DFT results

compound & symmetry & theory & E$_{form}$ [eV/atom] \\
\hline
Sr$_{2}$HfZrO$_{6}$ & I4/m & DFT (r2SCAN) & -3.61 \\
L21 YbAu$_{2}$In & - & DFT (r2SCAN) & -0.71 \\
Tl$_{2}$HgSiS$_{4}$ & I-42m & hybrid DFT (HSE06) & -0.52 \\
YRh$_{2}$Zn & P4/mmm & DFT (r2SCAN) & -0.68 \\
KNaCd2P2 & Pmma & r2SCAN+rVV10 & -0.41 \\
Li$_{4}$BaCd & P-3m1 & r2SCAN+rVV10 & -0.08 \\
HfAsI & Pmmn & r2SCAN+D4 & -0.99 \\
Ge(NH3)Br2 & Cm & r2SCAN+rVV10 & -0.53 \\
NaGeBr$_{3}$ & R3c & DFT (PBEsol) & -0.95 \\
CdIn$_{2}$Cl$_{6}$ & P312 & r2SCAN+rVV10 & -1.33 \\
BaHSeI & P63mc & r2SCAN+rVV10 & -1.36 \\
LuHfN$_{2}$ & R-3m & DFT (r2SCAN) & -2.03 \\